Simulation summary

Mo replacing Ti at the (113) twin boundary of C54-type TiSi₂, 1.4 at./nm² of solute, a < b < c / GGA-PBEsol (remark: not checked against measurements; the solute's site lies off the boundary plane) / segregation energy from the same sort of site in bulk TiSi2 (negative if bound) (most stable site) 0.00 eV